{"compound": "freestanding HfO2 membrane with (010) faces and 6 cation layers, derived from the antipolar orthorhombic Pbca polymorph", "system": "each surface loses 2 O per 50 Å² cell and gains 2 F per O lost, hkl referred to a 10.0 × 5.2 × 5.0 Å cell", "method": "r2SCAN+rVV10", "remark": "not checked against measurements", "σ_surf along the 5.04 Å cell vector (tension-positive convention) [N/m]": -0.24, "diagonal component of the surface stress tensor perpendicular to the 5.04 Å lattice vector (tension taken as positive) [N/m]": -0.16, "unsigned shear surface stress along the cell's 5.04 Å side [N/m]": 0.00}